Simulation summary

- Sr3Sn4Sb (I4/mcm): r²SCAN+rVV10 bulk modulus K 36 GPa
- Mg3IrO6 (#148): r²SCAN bulk modulus K 144 GPa
- Er2Mo2C3 (#12): r²SCAN+rVV10 bulk modulus K 176 GPa
- SmCuCd (#189): r²SCAN bulk modulus K 74 GPa